DFT results

We ran ωB97X-D3(BJ) on gaseous Cu(C2H4) (name: (ethylene)copper) and found that its centre-to-ligand Cu–C distance is 2.509 Å.